cesium hexafluoroarsenate (CsAsF6) (R-3), (11-20) surface, slab thickness = 7.4 Å / LDA / surface energy: 0.14 J/m²
GaAlNAs (P3m1), (11-20) surface, slab thickness = 5.3 Å / r2SCAN / surface energy: 0.42 J/m²
NaAlGe (P4/nmm), (1 0 0) surface, slab thickness = 8.4 Å / r2SCAN (remark: doubtful: it includes the strain energy of another functional's geometry) / surface energy: 0.64 J/m²
fergusonite yttrium niobate (C2/c), (0 1 0) surface, slab thickness = 5.5 Å / r2SCAN / surface energy: 1.29 J/m²
ZrSSe (Imma), (1 1 0) surface, slab thickness = 8.0 Å / PET-OMat-S (machine-learned potential) / surface energy: 0.40 J/m²
Cu3Al (Pmmn), (0 0 1) surface, slab thickness = 4.6 Å / PBE / surface energy: 1.25 J/m²
Y2Re2AlSb (Amm2), (010) surface, 4.2 Å film / PBEsol / surface energy: 1.67 J/m²
hexagonal vanadium disilicide, (0001) surface, slab thickness = 12.6 Å / CHGNet 0.3.0 (machine-learned potential) / surface energy: 0.83 J/m²
MgAg2Al (Fm-3m), (1 1 0) surface, slab thickness = 6.9 Å / PET-OMAD-S (machine-learned potential) / surface energy: 0.88 J/m²
Ge2SiC (R3m), (11-20) surface, slab thickness = 8.8 Å / rSCAN (remark: doubtful: it includes the strain energy of another functional's geometry) / surface energy: 1.00 J/m²
PtSeTe (P3m1), (11-20) surface, 5.9 Å film / MACE-MPA-0 (machine-learned potential) / surface energy: 0.66 J/m²
yttrium dodecaboride (YB12) (Fm-3m), (0 0 1) surface, slab thickness = 3.7 Å / r2SCAN (remark: doubtful: it includes the strain energy of another functional's geometry) / surface energy: 3.73 J/m²
PtCu2 (P-3m1), (11-20) surface, slab thickness = 5.4 Å / PBE / surface energy: 1.70 J/m²
Ni2Cu (I4/mmm), (1 0 0) surface, slab thickness = 3.7 Å / PET-OMat-S (machine-learned potential) / surface energy: 2.20 J/m²
RuCu (R-3m), (10-10) surface, slab thickness = 5.3 Å / PBEsol / surface energy: 2.52 J/m²
TiMoN (I41md), (1 1 0) surface, slab thickness = 5.9 Å / PBEsol / surface energy: 2.94 J/m²